Computed values

Task: estimate the HSE result for substitutional Ga at the SiO2/Si(110) interface, Si site, abrupt interface model (1.59×10¹⁴ cm⁻²) (remark: an idealized interface; this method failed its lab check).
Answer: solute segregation energy ΔE_seg referenced to a bulk-like site in Si -0.07 eV

Q: What does r2SCAN+rVV10 give for the TaN(10-10) (P-6m2)/cubic CoAl2O4(100) interface?
A: The shortest interfacial contact distance is 1.86 Å and the interface dipole potential is 1.40 eV.